Calculated properties

Crystal	Symmetry	System	Theory	Remark	Result
La4PtO8	Cmmm	-	HSE06	-	average volume per atom 14 A^3/atom
monoclinic AuCl4Na	C2/c	-	SCAN	doubtful: it includes the strain energy of another functional's geometry	E_f -1.0 eV per atom
TiTaNbMo6	P312	-1.5% biaxial strain in the (0001) plane	r2SCAN	-	average volume per atom 16 A^3/atom
tetragonal Cu14MnSn	P4/mmm	-	optB88-vdW	-	density of states within about 0.4 eV of the Fermi energy 0.377 states/eV per atom; spin polarization near the Fermi level -20.04 %; maximum atom-resolved spin moment 3.651 μB